First-principles data

1. amorphous SiO2 with 4.1 OH per nm², reaction C5H9O2* + H2 → tBuCOOH + H* at a full inhibitor layer of pivalic acid (bound by tBuCOOH + OH* → C5H9O2* + H2O; 2.8 per nm²), 1.45 nm² cell: ωB97M-V//r2SCAN+rVV10 (remark: r2SCAN+rVV10 missed its lab check on layers' densities and losses; one patch of a glass that a learned potential made; the slab has a lower form) ΔE‡ (from the adsorbed state) 2.08 eV, ΔETS (vs. separated reactants) 1.95 eV, ΔE_rxn (separated reactants → adsorbed products) 0.56 eV, reaction energy from the separated reactants to the separated products 1.18 eV, reaction energy for desorption of the gaseous product 0.61 eV
2. Si(111) surface with each topmost Si atom bonded to one H atom, etch step (*Si)GeH2(OH) + H2O(g) → *SiH + GeH2(OH)2(g) (H2O breaking the last Ge-Si back bond), in-plane cell area of 1.15 nm²: RPBE//r2SCAN+rVV10 (remark: r2SCAN+rVV10 missed its lab check on barriers; the reference surface relaxed to a lower form) intrinsic activation barrier (referenced to the adsorbed reactants) 1.73 eV, transition state energy ETS referenced to the free reactants 1.61 eV, reverse barrier from the adsorbed products 1.63 eV